1. trigonal CaAs<sub>2</sub>O<sub>6</sub> (P-31m, #162): diffusion Monte Carlo on cohesion (with LDA's fixed nodes, against r2SCAN) cohesive energy correction ΔE<sub>coh</sub> from diffusion quantum Monte Carlo 0.04 eV atom⁻¹
2. orthorhombic Al<sub>2</sub>ZrO<sub>5</sub> (Cmcm, #63): diffusion Monte Carlo on cohesion (with LDA's fixed nodes, against r2SCAN) cohesive energy correction ΔE<sub>coh</sub> from diffusion quantum Monte Carlo 0.01 eV atom⁻¹